First-principles data

At the r2SCAN on HSE06 geometries level, the vacancy-tungsten pair (VO–WHf) in ordered Hf0.5Zr0.5O2 in Pc (polar orthorhombic phase, Hf and Zr in alternate (001) planes, charge +3, spin 1/2, on the O site with 2 Hf and 2 Zr at a mean 2.19 Å, about C1 symmetry, nucleus: O with 1 W at 1.98 Å and 2 Zr at 2.08 to 2.21 Å, 1.98 Å from the atom with the most spin) (remark: the sign means little, as η is near 1) shows a quadrupole coupling eQVzz/h of ¹⁷O of 2.58 MHz. According to HSE, substitutional palladium on the aluminum site (PdAl) in α-alumina in R-3c (charge -2, spin 1/2, about C1 symmetry, nucleus: O with 3 Al at 1.77 to 1.86 Å and 1 Pd at 2.10 Å, 2.1 Å from the atom with the most spin) (remark: the sign means little, as η is near 1) has a quadrupole coupling eQVzz/h of ¹⁷O of 1.90 MHz and a field-gradient asymmetry η of 0.98.